DFT results

When tetragonal PdPt2Cu in P4/mmm is calculated with r²SCAN, the universal elastic anisotropy index is 1.1.

We ran r2SCAN+U on AgNiPdO4 in Imma and found that its universal elastic anisotropy index is 3.3.

When Mn in Im-3m is calculated with r²SCAN, the universal elastic anisotropy index is 3.1.

We ran r²SCAN on monoclinic Ag3CuF7 in Cm and found that its universal elastic anisotropy index is 1.4.

When orthorhombic CoS2 in Pnnm is calculated with r²SCAN, the universal elastic anisotropy index is 1.3.

We ran r2SCAN+U on orthorhombic CaBiMn2O6 in Pmn2_1 and found that its universal elastic anisotropy index is 1.3.

We ran r²SCAN on monoclinic NbRu2P12 in C2/c and found that its universal elastic anisotropy index is 0.18.

We ran r2SCAN+U on trigonal NiMn2O6 in P-31m and found that its universal elastic anisotropy index is 0.45.

We ran r²SCAN on orthorhombic Y3Ag4Sn2Si2 in Immm and found that its universal elastic anisotropy index is 1.2.

When orthorhombic La5Si2P2 in Cmce is calculated with r2SCAN+rVV10, the universal elastic anisotropy index is 0.74.

When trigonal MnTeSe in P3m1 is calculated with r2SCAN+rVV10, the universal elastic anisotropy index is 2.5.

When La6ZnSi2 in Immm is calculated with r²SCAN, the universal elastic anisotropy index is 0.02.